Simulation summary

Os(0001) on a SiO2(111) (α-cristobalite structure) substrate was studied in r²SCAN+rVV10 with HSE06 band edges, where its electron Schottky barrier equals 3.50 eV. Within r2SCAN meta-GGA, CrCo (Pm-3m, No. 221) is found to have a volume per atom of 11.4 Å³/atom. Within r²SCAN with spin–orbit coupling, FeRh2Pt9 (P4/mmm) is found to have a magnetocrystalline anisotropy K of 2.07 MJ/m³ and a MAE of 2.3 meV per magnetic atom. Holes in the valence band of SrZrO3 (Cmcm, No. 63) was studied in r²SCAN with spin–orbit coupling, where its peak relaxation-time-normalized power factor at 900 K equals 55 ×10¹⁰ W/(m K² s). A V(O) center in AgGeSbO5 (C2/c, No. 15) (site multiplicity 4, Wyckoff letter e, coordinates 0 0.08 0.25) was studied in DD-RSH-CAM, where its E_CBM - E(−/0) equals 0.34 eV and its E_CBM - E(2−/−) equals 0.14 eV. Within r²SCAN+rVV10, RbMnAuS2 (Cmme, No. 67) is found to have a zz component of the Au electric-field-gradient tensor in its principal axis system of -46.1 ×10²¹ V/m², an Au quadrupolar asymmetry parameter ηQ of 0.67, a magnitude of the Au quadrupole coupling constant of 610 MHz and a highest nuclear quadrupole resonance frequency of gold of 327 MHz. The Mössbauer hyperfine parameters of 197Au in BaCuAuP (P4/nmm, No. 129) was studied in r2SCAN meta-GGA, where its electric quadrupole splitting at the gold nucleus equals 4.49 mm/s, its zz component of the Au electric-field-gradient tensor in its principal axis system equals 42.3 ×10²¹ V/m² and its Au quadrupolar asymmetry parameter ηQ equals 0.00. CaFeSi (Cmme) was studied in r²SCAN+rVV10, where its zz component of the Ca electric-field-gradient tensor in its principal axis system equals 0.13 ×10²¹ V/m², its Ca quadrupolar asymmetry parameter ηQ equals 0.41 and its Fe quadrupolar asymmetry parameter ηQ equals 0.72. NiAuGe2 (P-3m1) was studied in r2SCAN meta-GGA, where its zz component of the Au electric-field-gradient tensor in its principal axis system equals -24.8 ×10²¹ V/m² and its Au quadrupolar asymmetry parameter ηQ equals 0.00. CaNiN (P42/mmc, No. 131) was studied in r2SCAN meta-GGA, where its Ca-3d N(EF) per eV per Ca atom equals 0.014, its Ni-3d N(EF) per eV per Ni atom equals 0.076 and its N-2p N(EF) per eV per N atom equals 0.048. Within r2SCAN meta-GGA, the 193Ir Mössbauer spectrum of Ir2ZnSn (I4/mmm) is found to have an electric quadrupole splitting at the iridium nucleus of 2.38 mm/s, a zz component of the Ir electric-field-gradient tensor in its principal axis system of 15.5 ×10²¹ V/m² and an Ir quadrupolar asymmetry parameter ηQ of 0.00. Within r2SCAN meta-GGA, La2RhIr (P21/m) is found to have a zz component of the Ir electric-field-gradient tensor in its principal axis system of 18.8 ×10²¹ V/m², an Ir quadrupolar asymmetry parameter ηQ of 0.58, a magnitude of the Ir quadrupole coupling constant of 371 MHz and a highest nuclear quadrupole resonance frequency of iridium of 196 MHz. CsHgScCl6 (P312, No. 149) was studied in r²SCAN+rVV10, where its zz component of the Hg electric-field-gradient tensor in its principal axis system equals 2.06 ×10²¹ V/m² and its Hg quadrupolar asymmetry parameter ηQ equals 0.00. Within r²SCAN with HSE06 band edges, a Lu(i) center in Ba3Lu4O9 (R3, No. 146) (at the chemical potential limit most favorable to the defect) is found to have a defect formation energy E^f for a mid-gap Fermi level of 0.64 eV. Within r2SCAN meta-GGA, SrCa2Ge6 (P6/mmm, No. 191) is found to have a luminous transmittance T_lum for a 10 nm thin film of 39 %. Ni4RhPt (P4/mmm) was studied in r2SCAN meta-GGA, where its zz component of the Pt electric-field-gradient tensor in its principal axis system equals 8.78 ×10²¹ V/m² and its Pt quadrupolar asymmetry parameter ηQ equals 0.00.